Computed values

According to r²SCAN, Rh4Ir4Pt (I4/mmm) has a colour CIELAB (L*) of 91, a colour CIELAB (a*) of -1, a colour CIELAB (b*) of 2 and a colour CIELAB (C*) of 2.